Simulation summary

RuH(PF2) on Ru(0001) by rev-vdW-DF2 → net Bader charge on the adsorbate -0.33 e, work function change on adsorption (one adsorbate per 1.02 nm²) 0.03 eV, highest harmonic wavenumber of the adsorbate 1373 cm-1